Relaxed structures from a DFT study of these cases:
- an O vacancy with added S near the interface of amorphous Al2O3 on amorphous In3GaZn2O8
- an O vacancy near the interface of amorphous Al2O3 on amorphous In3GaZn2O8

They can include metastable forms and reference structures, such as a clean host or a free molecule. Learned potentials proposed many of the starting structures, and made any amorphous part.

A periodic cell (Al52Ga10In30O157SZn20, charge +4), relaxed in HSE06:
270
Lattice="11 0 0 0 11 0 0 0 26.1985" pbc="T T T"
O 0.304 10.001 0.221
O 7.521 9.424 0.306
In 8.244 3.485 0.386
O 5.442 7.089 0.397
In 2.543 3.736 0.625
Zn 6.893 0.199 0.795
Zn 3.581 0.33 0.755
Ga 5.71 5.257 0.989
O 6.008 3.232 1.139
O 9.175 5.142 1.058
In 3.453 7.435 1.108
In 9.395 9.091 1.071
O 1.323 7.666 1.163
O 3.839 5.201 1.396
In 0.059 5.984 1.387
Zn 0.063 2.416 1.605
O 9.199 2.248 1.719
O 3.267 9.652 1.732
O 3.306 2.045 1.896
Zn 1.329 9.692 1.942
O 1.028 3.984 2.285
O 9.479 7.466 2.374
O 5.846 0.14 2.453
O 0.861 0.771 2.554
O 8.861 10.503 2.575
O 6.49 5.708 2.705
Zn 8.43 5.752 2.734
In 5.346 2.15 2.761
O 4.002 7.255 3.156
Ga 2.332 1.533 3.42
Zn 4.109 5.176 3.362
Ga 10.321 0.098 3.504
Zn 8.924 2.752 3.526
In 4.3 9.509 3.526
O 0.234 9.431 3.616
O 0.574 6.488 3.662
O 7.18 2.029 3.894
O 9.493 4.523 4.11
Ga 10.216 7.734 4.058
In 7.283 10.742 4.104
O 4.702 3.526 4.201
Zn 2.344 7.112 4.235
O 6.134 8.99 4.242
O 3.55 0.4 4.262
In 0.653 4.438 4.348
In 6.33 6.937 4.51
O 10.075 1.518 4.614
O 1.766 2.576 4.839
O 2.633 5.282 4.822
O 8.489 7.133 4.917
O 2.948 8.729 5.152
Zn 1.165 9.455 5.346
O 8.868 10.245 5.527
In 6.409 2.899 5.596
O 6.816 5.01 5.655
O 10.787 8.101 5.869
Zn 4.383 0.555 5.977
O 6.421 0.584 5.958
In 3.266 3.779 5.978
In 8.907 5.072 6.061
O 5.2 7.023 6.3
In 9.184 1.097 6.472
Zn 1.23 1.513 6.457
O 4.649 2.401 6.629
O 0.105 4.776 6.594
In 8.786 8.444 6.632
O 8.208 3.031 6.791
O 1.287 10.623 6.817
In 3.867 8.373 7.018
Zn 0.33 6.647 7.08
Zn 5.838 5.489 7.269
O 10.719 1.784 7.608
O 2.209 2.865 7.567
O 9.268 6.536 7.598
O 4.33 10.405 7.59
O 1.742 7.864 7.824
O 7.153 8.922 7.777
In 6.427 10.93 7.973
O 4.188 4.732 8.07
Ga 0.926 9.564 8.226
O 8.329 0.68 8.4
In 0.386 3.486 8.48
In 4.02 2.617 8.648
In 7.825 2.875 8.882
O 6.854 4.89 8.931
O 10.204 9.384 8.941
O 5.952 1.826 9.018
O 4.298 8.133 9.134
Zn 8.638 5.721 9.248
In 6.455 8.207 9.52
O 9.609 4.013 9.64
Zn 2.35 7.639 9.703
O 1.883 9.774 9.823
In 3.969 10.254 9.805
O 3.25 1.225 10.016
In 4.816 5.257 9.965
In 9.275 0.089 10.11
O 6.045 10.173 10.149
O 1.691 3.756 10.198
O 8.446 7.412 10.301
O 0.518 7.045 10.438
Ga 10.127 8.201 10.404
O 10.777 1.365 10.516
Zn 1.468 0.556 10.588
O 4.552 3.399 10.805
O 8.03 1.937 10.879
O 5.938 6.684 10.943
Zn 6.012 1.859 10.995
O 3.17 6.361 10.984
Ga 2.889 2.821 11.418
In 1.288 5.391 11.371
In 9.751 2.811 11.63
O 9.875 9.548 11.69
Zn 7.54 7.172 11.999
O 3.74 9.536 12.116
In 4.506 7.575 12.158
O 1.992 1.464 12.28
O 10.98 4.178 12.581
O 5.415 1.311 12.72
O 2.63 4.208 12.839
O 6.316 8.505 12.836
O 8.206 5.198 12.898
Zn 5.454 10.395 12.877
S 9.531 6.098 13.343
O 9.912 1.421 13.359
Ga 10.349 9.328 13.478
Ga 0.734 1.192 13.555
O 8.761 7.533 13.552
In 2.381 9.037 13.643
Al 1.185 3.958 13.854
O 0.553 7.897 13.881
O 5.55 4.147 13.967
O 3.556 7.22 13.96
O 0.868 10.428 13.956
Zn 3.837 5.149 14.084
Ga 5.796 2.267 14.205
Al 7.271 4.459 14.258
O 7.622 2.748 14.528
In 7.173 8.645 14.721
O 6.258 10.483 14.697
O 1.132 2.505 14.751
O 1.288 5.274 14.936
O 9.294 9.812 14.932
In 8.983 1.246 15.247
Al 0.619 6.846 15.334
O 7.311 5.71 15.489
O 3.063 9.319 15.588
O 5.222 1.687 15.896
O 4.019 5.729 15.995
Al 3.656 7.579 15.99
O 5.614 7.649 15.976
O 10.096 7.184 16.198
Al 6.034 0.13 16.302
O 2.91 3.453 16.442
O 1.95 7.038 16.442
Al 5.725 5.801 16.49
Al 9.777 8.95 16.451
Al 1.939 10.295 16.512
O 10.349 2.051 16.607
Al 1.247 2.533 16.59
O 7.755 0.344 16.75
Al 2.258 5.146 16.657
Al 8.491 6.459 16.696
O 8.05 8.326 16.741
O 2.029 0.97 16.837
O 0.332 9.633 16.984
Al 4.438 2.856 17.053
O 0.569 4.187 17.195
O 5.711 4.145 17.295
O 5.422 9.856 17.363
Al 9.838 3.481 17.522
O 8.846 4.958 17.502
Al 6.382 8.286 17.555
O 8.045 2.696 17.849
O 6.812 6.409 17.894
O 4 7.709 17.96
Al 7.274 4.207 18.165
O 2.597 10.105 18.22
Al 7.883 1.065 18.392
O 2.539 5.271 18.445
O 4.181 1.883 18.483
Al 4.14 9.376 18.488
Al 2.51 1.028 18.805
O 1.387 2.451 18.781
Al 0.845 9.494 18.785
Al 1.14 4.295 19.095
Al 2.81 6.883 19.05
O 6.437 0.494 19.199
O 9.338 0.71 19.328
O 10.129 3.35 19.287
O 1.378 7.889 19.254
O 6.753 8.489 19.267
O 10.155 8.974 19.268
O 0.013 5.628 19.476
O 0.817 0.125 19.561
Al 10.855 1.738 19.583
Al 7.199 6.779 19.727
O 7.494 4.63 19.866
O 8.915 6.721 19.949
Al 10.681 7.311 19.933
Al 5.038 1.414 20.036
Al 9.412 4.931 20.012
O 4.522 9.427 20.172
Al 9.441 10.215 20.288
Al 6.306 9.896 20.405
O 3.314 0.779 20.469
O 3.513 6.681 20.668
O 1.844 4.203 20.892
O 5.984 6.273 20.893
O 5.883 2.762 20.963
O 7.942 10.105 21.092
O 0.406 1.82 21.292
Al 6.146 4.526 21.321
Al 0.915 0.12 21.5
O 5.586 0.318 21.463
O 1.968 9.722 21.514
Al 3.712 10.289 21.561
O 9.798 4.595 21.686
Al 2.91 5.386 21.678
O 0.083 7.348 21.654
O 10.369 10.334 21.747
Al 4.923 7.431 21.775
O 6.167 8.715 22.012
Al 1.325 3.025 22.099
Al 6.503 1.639 22.304
O 4.339 4.486 22.266
Al 1.638 8.092 22.399
Al 0.07 5.703 22.572
O 3.559 8.388 22.6
O 8.144 2.247 22.715
Al 7.544 9.528 22.71
O 7.155 4.783 22.829
O 1.864 6.255 22.801
O 2.692 2.328 23.023
Al 8.784 4.032 23.021
O 0.618 4.003 23.334
O 3.929 10.87 23.326
O 0.961 0.322 23.437
Al 4.094 3.267 23.512
O 8.958 8.85 23.517
Al 10.427 9.947 23.456
O 7.058 0.046 23.617
O 5.086 6.682 23.572
O 5.535 2.252 23.7
O 9.786 5.825 23.82
Al 2.582 0.782 23.894
O 0.699 8.728 23.878
Al 6.482 5.774 24.145
Al 4.1 8.021 24.23
Al 8.474 1.406 24.27
Al 5.39 10.868 24.341
Al 9.211 7.323 24.447
O 9.796 0.267 24.595
O 9.311 3.315 24.633
O 7.491 7.085 24.825
O 5.361 9.149 24.834
Al 0.039 3.791 24.961
O 3.963 3.343 25.288
Al 0.475 0.55 25.387
O 2.783 7.982 25.354
O 6.43 4.605 25.477
O 2.286 0.534 25.566
Al 5.659 2.591 25.59
Al 0.972 8.34 25.634
O 7.42 1.772 25.667
O 10.222 7.702 25.833
Al 6.516 8.21 25.801
O 5.163 0.763 25.866
O 0.444 2.281 25.856
O 0.97 4.899 25.969

A periodic cell (Al52Ga10In30O158Zn20), relaxed in r2SCAN:
270
Lattice="11 0 0 0 11 0 0 0 26.1985" pbc="T T T"
O 0.338 10.052 0.202
O 7.53 9.433 0.287
In 8.224 3.507 0.365
O 5.439 7.075 0.365
In 2.52 3.732 0.621
Zn 6.929 0.219 0.818
Zn 3.582 0.346 0.766
O 9.175 5.198 0.947
Ga 5.694 5.242 0.985
O 5.989 3.215 1.123
In 3.442 7.438 1.107
O 1.314 7.716 1.146
In 9.407 9.114 1.113
O 3.827 5.2 1.397
In 0.066 6.013 1.419
Zn 0.031 2.405 1.627
O 9.161 2.255 1.695
O 3.271 9.672 1.715
O 3.294 2.051 1.885
Zn 1.335 9.728 1.954
O 1.004 3.984 2.255
O 5.852 0.133 2.426
O 9.453 7.471 2.407
O 0.86 0.79 2.573
O 8.865 10.546 2.569
O 6.495 5.701 2.667
Zn 8.43 5.727 2.677
In 5.333 2.142 2.79
O 3.986 7.274 3.136
Ga 2.348 1.549 3.448
Zn 4.162 5.211 3.397
Zn 8.885 2.763 3.522
In 4.312 9.499 3.537
Ga 10.319 0.095 3.565
O 0.599 6.525 3.606
O 0.243 9.439 3.614
O 7.167 2.007 3.922
O 9.44 4.553 3.988
Ga 10.212 7.73 4.115
In 7.283 10.741 4.144
O 3.614 0.432 4.248
O 4.727 3.55 4.202
O 6.18 8.964 4.184
In 0.658 4.457 4.315
Zn 2.353 7.141 4.282
O 10.05 1.554 4.611
In 6.426 6.932 4.555
O 2.676 5.309 4.797
O 1.794 2.602 4.851
O 8.551 7.173 5.013
O 3.005 8.751 5.171
Zn 1.217 9.482 5.343
O 8.908 10.215 5.528
In 6.358 2.915 5.632
O 6.851 5.034 5.649
O 10.881 8.116 5.885
Zn 4.349 0.542 6.038
O 6.418 0.555 6.006
In 8.966 5.067 6.039
In 3.196 3.89 6.131
O 0.112 4.86 6.319
O 5.21 7.014 6.291
Zn 1.23 1.56 6.446
In 9.117 1.091 6.479
O 4.564 2.401 6.629
O 8.185 3.036 6.778
In 8.914 8.482 6.833
O 1.387 10.651 6.813
Zn 0.426 6.604 7.07
In 3.929 8.36 7.107
Zn 5.89 5.531 7.298
O 10.699 1.752 7.54
O 9.387 6.504 7.635
O 2.129 2.864 7.667
O 4.341 10.401 7.655
O 1.846 7.83 7.831
O 7.206 8.876 7.982
O 4.206 4.734 8.061
In 6.442 10.881 8.054
Ga 0.971 9.537 8.189
O 8.346 0.692 8.452
In 3.971 2.6 8.704
O 10.216 9.245 8.776
In 7.801 2.856 8.898
O 6.883 4.889 8.913
O 5.92 1.805 9.008
In 0.356 3.01 8.97
Zn 8.707 5.678 9.223
O 4.407 8.14 9.265
O 9.552 3.96 9.724
Zn 2.432 7.63 9.748
O 1.843 9.753 9.833
In 6.634 8.251 9.878
In 3.967 10.227 9.912
In 4.901 5.238 9.995
O 3.202 1.194 10.085
In 9.164 0.161 10.316
O 1.853 3.658 10.289
Ga 10.204 8.182 10.331
O 6.074 10.26 10.349
O 0.612 7.033 10.44
O 8.584 7.264 10.437
O 10.762 1.491 10.494
Zn 1.382 0.477 10.662
O 4.59 3.358 10.836
Zn 5.988 1.873 11.02
O 7.961 1.886 10.956
O 3.266 6.32 11.008
O 6.092 6.526 11.115
In 1.392 5.357 11.353
Ga 2.964 2.683 11.537
O 10.003 9.502 11.687
In 9.444 3.051 11.88
Zn 7.903 6.323 12.027
O 3.77 9.487 12.082
In 4.616 7.528 12.221
O 1.982 1.308 12.347
O 10.994 4.291 12.53
O 8.013 4.527 12.62
Zn 5.649 10.376 12.642
O 5.248 1.254 12.693
O 6.452 8.561 12.693
O 2.646 4.117 12.892
O 9.915 1.37 13.337
Ga 10.104 8.919 13.436
Ga 0.728 1.154 13.649
O 8.849 7.323 13.618
In 2.44 9.161 13.655
Al 1.125 4.013 13.826
O 0.645 8.005 13.875
O 5.439 3.967 14.027
O 3.561 7.218 13.968
Al 7.198 4.266 14.137
Zn 3.84 5.106 14.071
Ga 5.71 2.1 14.224
O 9.56 6.271 14.409
O 1.199 10.634 14.525
O 7.534 2.555 14.571
In 7.101 8.58 14.631
O 6.356 10.517 14.637
O 1.027 2.58 14.745
O 1.252 5.296 14.94
O 9.348 9.757 14.92
In 8.98 1.115 15.218
O 7.197 5.605 15.328
Al 0.585 6.888 15.289
O 3.14 9.323 15.642
O 5.147 1.557 15.933
Al 3.646 7.578 15.945
O 5.59 7.602 15.919
O 3.988 5.706 15.972
Al 8.754 6.35 16.128
Al 6.072 0.057 16.276
Al 1.838 10.414 16.261
O 2.874 3.459 16.429
Al 5.704 5.738 16.402
O 1.958 7.05 16.403
Al 1.205 2.562 16.55
O 10.307 7.277 16.478
Al 9.777 8.96 16.528
O 10.309 2.025 16.617
Al 2.252 5.176 16.608
O 8.043 8.148 16.574
O 7.786 0.275 16.796
O 2.012 1.034 16.881
Al 4.403 2.819 17.008
O 0.298 9.757 16.996
O 5.683 4.072 17.205
O 0.529 4.18 17.196
O 8.813 4.985 17.267
O 5.485 9.785 17.334
Al 9.775 3.486 17.474
Al 6.406 8.159 17.494
O 8.002 2.746 17.843
O 6.608 6.298 17.935
O 3.987 7.705 17.935
Al 7.245 4.316 18.051
O 2.592 10.158 18.19
Al 7.867 1.109 18.377
O 2.513 5.284 18.419
Al 4.119 9.386 18.388
O 4.153 1.91 18.487
Al 0.874 9.534 18.703
Al 2.487 1.031 18.75
O 1.371 2.476 18.845
Al 2.795 6.905 19
Al 1.12 4.309 19.052
O 6.421 0.504 19.18
O 1.368 7.918 19.231
O 6.809 8.466 19.207
O 10.138 8.996 19.22
O 9.308 0.757 19.346
O 10.076 3.378 19.261
O 0.001 5.636 19.475
O 0.779 0.134 19.568
Al 10.832 1.772 19.575
Al 7.191 6.738 19.661
O 7.505 4.637 19.81
Al 10.666 7.335 19.882
Al 5.013 1.42 20.002
Al 9.406 4.943 20.019
O 8.903 6.722 19.985
O 4.527 9.437 20.1
Al 6.315 9.88 20.316
Al 9.449 10.234 20.254
O 3.285 0.797 20.47
O 3.505 6.693 20.634
O 5.883 2.755 20.944
O 1.821 4.225 20.887
O 5.987 6.267 20.876
O 7.937 10.114 21.055
O 0.362 1.835 21.308
Al 6.152 4.523 21.266
O 5.561 0.3 21.436
Al 0.917 0.131 21.456
O 1.98 9.738 21.515
Al 3.73 10.306 21.513
Al 2.905 5.398 21.644
O 0.096 7.357 21.619
O 9.789 4.594 21.7
Al 4.92 7.428 21.731
O 10.369 10.337 21.732
O 6.167 8.705 21.973
Al 1.32 3.033 22.085
O 4.334 4.487 22.228
Al 6.475 1.615 22.275
Al 1.645 8.104 22.372
Al 0.086 5.72 22.563
O 3.573 8.38 22.58
O 8.135 2.198 22.675
Al 7.542 9.519 22.664
O 7.158 4.76 22.796
O 1.883 6.271 22.791
O 2.698 2.326 22.99
Al 8.751 3.944 22.962
O 0.639 4.015 23.334
O 3.931 10.86 23.318
O 0.958 0.329 23.439
Al 10.436 9.963 23.442
Al 4.09 3.279 23.487
O 5.095 6.663 23.549
O 8.958 8.861 23.495
O 7.045 0.032 23.597
O 5.536 2.266 23.674
Al 2.587 0.786 23.875
O 9.881 5.873 23.864
O 0.701 8.734 23.862
Al 6.497 5.763 24.12
Al 4.106 7.997 24.21
Al 8.451 1.375 24.254
Al 5.383 10.839 24.343
Al 9.228 7.349 24.453
O 9.791 0.276 24.587
O 9.291 3.326 24.586
O 7.503 7.079 24.804
O 5.37 9.124 24.817
Al 0.005 3.875 24.954
O 3.956 3.358 25.263
O 2.786 7.995 25.333
Al 0.478 0.602 25.381
O 6.429 4.591 25.449
O 2.298 0.617 25.559
O 7.412 1.764 25.648
Al 5.641 2.582 25.578
Al 0.974 8.377 25.628
O 5.152 0.76 25.845
O 10.211 7.77 25.841
Al 6.529 8.202 25.799
O 0.408 2.337 25.852
O 0.979 4.961 25.957
